First-principles data

Tl$_{3}$Hf$_{2}$Br$_{9}$ (P6$_{3}$/m, No. 176)
functional: rev-vdW-DF2
density: 6.37 g/cm³
energy above competing phases: 59 meV/atom

NaPdCrF$_{6}$ (P4$_{2}$nm, No. 102)
functional: r2SCAN+U
density: 4.25 g/cm³